Computed values

LiCaNi2Ge2 (space group P-3m1) by r2SCAN -> shear modulus 45 GPa, Young's modulus of elasticity 113 GPa
RbCuF5 (space group P4/mmm) by r2SCAN -> shear modulus 19 GPa, Young's modulus of elasticity 47 GPa
KSrNb2O6 (space group Fm-3m) by r2SCAN -> shear modulus 111 GPa, Young's modulus of elasticity 281 GPa
Co16ZnSi15 (space group Fm-3m) by r2SCAN -> shear modulus 90 GPa, Young's modulus of elasticity 240 GPa
Mn3Co4Si (space group I4/mmm) by r2SCAN -> shear modulus 127 GPa, Young's modulus of elasticity 319 GPa
ZnBeSi2N4 (space group I-4) by r2SCAN+rVV10 -> shear modulus 151 GPa, Young's modulus of elasticity 371 GPa
calcium thiogallate (space group Cccm) by r2SCAN -> shear modulus 26 GPa, Young's modulus of elasticity 66 GPa
In3AsP2 (space group Cc) by r2SCAN+rVV10 -> shear modulus 32 GPa, Young's modulus of elasticity 83 GPa
Zn3Al2S6 (space group R3) by r2SCAN -> shear modulus 30 GPa, Young's modulus of elasticity 76 GPa
sodium orthoniobate (space group C2/m) by r2SCAN+rVV10 -> shear modulus 53 GPa, Young's modulus of elasticity 129 GPa
Li2ZrI6 (space group P-31m) by r2SCAN+rVV10 -> shear modulus 9 GPa, Young's modulus of elasticity 23 GPa
Li7W5O16 (space group P-1) by r2SCAN+U -> shear modulus 40 GPa, Young's modulus of elasticity 103 GPa
Al16CrSn7O32 (space group Cm) by r2SCAN -> shear modulus 39 GPa, Young's modulus of elasticity 100 GPa
Gd3CoGe2 (space group Pnma) by r2SCAN -> shear modulus 41 GPa, Young's modulus of elasticity 104 GPa
Cs2Pd2Hg (space group Immm) by r2SCAN -> shear modulus 13 GPa, Young's modulus of elasticity 34 GPa
Ca2V2O7 (space group P21/c) by r2SCAN -> shear modulus 30 GPa, Young's modulus of elasticity 78 GPa